DFT results

FeBiSc$_{2}$O$_{6}$ [No. 8], -2% (001) biaxial strain / PBEsol / volume: 17 Å^3/atom
Si$_{4}$Ge$_{3}$C [No. 215], +3% strain along [111], no Poisson relaxation / PBE / density of states within about 0.2 eV of the Fermi energy: 0.066 states/eV per atom / strain energy per atom: 9.559 meV/atom / applied uniaxial stress (σ > 0 for tension): 5.449 GPa
Ru$_{2}$NbZrSi$_{2}$ [No. 6], [100] axis strained uniaxially by +2% / PET-MAD-S 1.6 (machine-learned potential) / volume: 15 Å^3/atom
PtFeP [No. 189] / PBE / net magnetic moment μ: 0.8 Bohr magnetons per atom
Zn$_{2}$MgO$_{3}$ [No. 10] / rigid-ion Morse (force field) / volume: 9 Å^3/atom
BiLiO$_{3}$ [No. 167] / SevenNet-l3i5 (machine-learned potential) / C$_{44}$: 63.48 GPa / ν$_{H}$: 0.263 / longitudinal acoustic velocity (polycrystalline average): 4.909 km s⁻¹ / transverse elastic wave velocity in the polycrystal: 2.785 km s⁻¹ / Θ$_{D}$ (elastic): 396.5 K
ScSbSTe2, sheet / PET-OMat-S (machine-learned potential) / formation energy per atom: -0.8 eV/atom
PbCd2SSe2 [Imm2] / GLLB-SC / electron effective mass: 0.42 m0
As2GaAlN4 [P3m1], on the lattice of In2GaAlN4 / PBE / density of states within about 0.2 eV of the Fermi energy: 0.257 states/eV per atom / C$_{11}$: 175.5 GPa / C$_{12}$: 107.8 GPa / C$_{13}$: 45.31 GPa / C$_{33}$: 100.5 GPa / C$_{44}$: -45.40 GPa
Sr$_{3}$PCl$_{3}$ [No. 221], fixed Ca$_{3}$PCl$_{3}$ cell / PET-OMat-S (machine-learned potential) / lowest zone-centre optic mode frequency (negative when imaginary): -33.42 cm^-1
WN2 [P63/mmc] / AM05 / theoretical direct gap E$_{g}$,dir: 1.792 eV
TiSiO$_{4}$ [No. 82], fixed GeSiO$_{4}$ cell / LDA / theoretical band-gap energy: 4.3 eV